Calculated properties

When the (101) surface of tetragonal WO3 (P4/ncc) (6.6 Å film) is calculated with HSE03, the valence band maximum below the vacuum level is 9.44 eV.